First-principles data

Q: What does AM05 give for ZrTa2Ru6In3 in Cmmm (remark: doubtful: it includes the strain energy of another functional's geometry)?
A: The energy of mixing from TaRu2In and ZrRu2In in the P4/mmm structure is -22.42 meV/atom.